Simulation summary

Within r²SCAN, tetragonal TiWZn [P4/nmm] is found to have a bulk modulus K of 151 GPa.